First-principles data

r²SCAN run on Ti5Mo4Pd in #123 finished: D(EF) = 1.28 per eV per atom